| formula | space group | case | functional | result |
|---|---|---|---|---|
| manganese nickel silicide Mn₃NiSi₄ | R3 | - | SevenNet-0 (machine-learned potential) | frequency of the lowest Γ-point optical mode (negative values denote imaginary frequencies) 142.1 1/cm |
| C₅H₄Br₂OS₂ | C2/c | under 4 GPa pressure | r2SCAN+D3(BJ) | frequency of the lowest Γ-point optical mode (negative values denote imaginary frequencies) 55.20 1/cm |
| ordered Cs₀.₇₅Rb₀.₂₅Br | Im-3m | constrained to the Cs₃RbCl₄ lattice | DFT (PBEsol) | frequency of the lowest Γ-point optical mode (negative values denote imaginary frequencies) 50.06 1/cm; relative permittivity ε_r (electronic contribution, averaged over directions) 3.426; isotropically averaged refractive index n(λ → ∞) 1.851; optical anisotropy Δn (n_e − n_o) 0.000 |
| ScTiGeN | P-3m1 | - | PET-MAD-S 1.6 (machine-learned potential) | frequency of the lowest Γ-point optical mode (negative values denote imaginary frequencies) 87.04 1/cm |